Calculated properties

Crystal	Space group	System	Method	Remark	Result
ordered Zr0.5Ti0.5N	#12	neutral v_{Ti} (site 2 of 2), 24 atoms/cell	BLYP	-	density of states within about 0.4 eV of the Fermi energy 0.351 states/eV per atom
GeSb2S2Te2	R3m	sheet, 2 layers	r²SCAN	doubtful	electron affinity χ 6.3 eV